DFT results

Q: What does GGA-PBE give for the (110) surface of Cs2Au2Br3Cl3 in Fmm2 (8.0 Å film) (remark: doubtful: the k-mesh, or the interpolation on it, may be too coarse)?
A: The ionization potential is 6.5 eV.

Task: estimate the r2SCAN+D3(BJ) result for a freestanding sheet of Sn4S3Se5 in Pm (2-layer stack) (remark: doubtful).
Answer: mean electron effective mass 0.34 electron masses

Q: What does r2SCAN+D3(BJ) give for neutral oxygen in an interstitial position in HfSiC2 in Cmc21 (+1.5% biaxial strain in the (10-10) plane of the ordered structure, 32-atom supercell, referenced to the pure elements) (remark: doubtful: it includes the strain energy of another functional's geometry)?
A: The formation energy is -2.1 eV.

Task: estimate the r²SCAN result for HfTa2Si6 in C222.
Answer: density of states within about 0.2 eV of the Fermi level 0.197 states/eV per atom

Task: estimate the PET-OMat-S (machine-learned potential) result for a neutral Ni interstitial in 1T-NiTe2 in P-3m1 (27-atom cell, Ni-rich).
Answer: formation energy 0.0 eV

Task: estimate the PBE+D3(BJ) result for ScBi2SbTe6 in Cm (remark: doubtful: differences from other cells or methods may come from unequal k-meshes, smearings or other settings).
Answer: mean electron effective mass 0.18 electron masses

Q: What does GGA-PBE give for the (11-20) surface of YScInN3 in P3m1 (5.0 Å film)?
A: The surface energy is 2.1 J/m².

Q: What does GGA-PBE give for a neutral hafnium antisite on the zirconium site in Hf3Zr in Pmm2 (32-atom supercell, Hf-rich conditions) (remark: doubtful: it includes the strain energy of another functional's geometry)?
A: The formation energy is 0.0 eV.

Task: estimate the r²SCAN result for MoVS3Te in Pm (remark: doubtful).
Answer: density of states within about 0.4 eV of the Fermi level 0.392 states/eV per atom and spin polarisation near the Fermi level -31.48 %

Task: estimate the r²SCAN result for a (010)-oriented surface of W3Mo in Cmmm (d_slab = 4.4 Å).
Answer: work function 4.6 eV

Task: estimate the LDA result for Al2SeS in P63mc.
Answer: formation energy -0.8 eV per atom

Q: What does LDA give for a neutral vacant niobium site in Li2TaNbO6 in R3 (40-site supercell, all Δμ = 0 relative to the elemental phases) (remark: doubtful: it includes the strain energy of another functional's geometry)?
A: The formation energy is 17.3 eV.

Q: What does GGA-PBE give for PdPtSn8 in C222?
A: The density of states within about 0.2 eV of the Fermi level is 0.346 states/eV per atom.

Task: estimate the PET-OMat-S (machine-learned potential) result for AuPTeI in Pmc21.
Answer: highest zone-centre vibration of the computed cell 271.1 cm⁻¹

Q: What does PET-MAD-S 1.6 (machine-learned potential) give for a neutral H interstitial in Cu in Fm-3m (27-atom cell, from the pure elements)?
A: The formation energy is 0.3 eV.

Q: What does GGA-PBEsol give for the (11-20) surface of TaNbC2 in P-6m2 (3.7 Å film)?
A: The surface energy is 2.4 J/m².

Q: What does r²SCAN give for a (100)-oriented surface of Sc3In2GaN6 in C2/m (d_slab = 14.5 Å) (remark: doubtful: the gap is so narrow that the bands may be crossed or inverted)?
A: The theoretical smallest direct gap is 0.134 eV.

Task: estimate the PET-MAD-S 1.6 (machine-learned potential) result for aluminum on the platinum site in ZrPtSe4 in P-3m1 (1 in every 4 substituted) (remark: doubtful: it includes the strain energy of another functional's geometry).
Answer: substitution energy -0.6 eV

Task: estimate the LAK result for C substituting for N (site 6 of 8) in InGa6AlN8 in Pm (12.5% C) (remark: doubtful: the moment doesn't fit the electron count, so bands are partly filled on this k-mesh).
Answer: net spin moment of the cell 0.618 μB and largest spin moment on one atom 0.189 μB

Q: What does GGA-PBEsol give for α-cristobalite GeO2 in P41212?
A: The formation energy is -1.7 eV per atom.
Experimentally, GeO2 (phase not stated) has a formation enthalpy of -536.8 kJ/mol, or -1.855 eV/atom (298 K).

Task: estimate the GGA-PBEsol result for the (110) surface of Ni2GeSi in Pmm2 (9.0 Å film).
Answer: surface energy 1.0 J/m²

Task: estimate the r2SCAN+D4 result for a (11-20)-oriented surface of GaAlAs2 in P3m1 (d_slab = 4.0 Å).
Answer: surface energy 0.7 J/m²

Task: estimate the GGA-PBEsol result for the (100) surface of Zr3Si in P42/n (10.9 Å film).
Answer: density of states within about 0.2 eV of the Fermi level 1.138 states/eV per atom

Q: What does LDA give for a neutral vacant silicon site (site 2 of 5) in CSi5 in P3m1 (24 atoms/cell) (remark: doubtful)?
A: The density of states within about 0.4 eV of the Fermi level is 0.239 states/eV per atom.

Task: estimate the r²SCAN result for cobalt on the nickel site in Pt3NiAl4 in R3 (1 in every 4 substituted) (remark: doubtful).
Answer: density of states within about 0.4 eV of the Fermi level 0.262 states/eV per atom

Task: estimate the r²SCAN result for ZrHf2GeO8 in Pmm2.
Answer: mean electron effective mass 0.66 electron masses

Q: What does GGA-PBEsol give for a (100)-oriented surface of hafnium germanate in Cmmm (d_slab = 6.5 Å)?
A: The electron affinity is 6.4 eV.

Q: What does GGA-PBE give for a (0001)-oriented surface of eta-TiNi3 in P63/mmc (d_slab = 10.4 Å)?
A: The surface energy is 2.1 J/m².

Q: What does EAM (force field) give for a (001)-oriented surface of AuCu5 in P2/m (d_slab = 19.3 Å)?
A: The surface energy is 1.3 J/m².

Task: estimate the rev-vdW-DF2 result for a sheet of MnBi2S2Te2 in R3m (1 layer).
Answer: formation energy -0.2 eV per atom

Task: estimate the GGA-PBE result for silicon on the gallium site (site 1 of 2) in Al3GaN4 in P3m1 (doped with 25% silicon).
Answer: lattice constant a 3.150 Å, lattice constant c 20.23 Å, mean distance from the doped site to its 4 nearest neighbours 1.866 Å and change in volume per atom -0.419 %

Task: estimate the HSE06@PBE result for a (111)-oriented surface of vacancy-ordered double perovskite cesium hexaiodostannate (d_slab = 7.0 Å).
Answer: theoretical smallest direct gap 1.460 eV